compound; symmetry; case; method; result
antimonselite (antimony(III) selenide); -; biaxial ε_∥ = -1%, (010) plane; HSE06+D3; "longest distance from Se to its first shell of neighbours 2.779 Å; strain normal to the (010) plane 0.416 %"
monoclinic Se2 Te1; C2/m, monoclinic; biaxial ε_∥ = -4.5%, (100) plane; rev-vdW-DF2; longest distance from Se to its first shell of neighbours 2.414 Å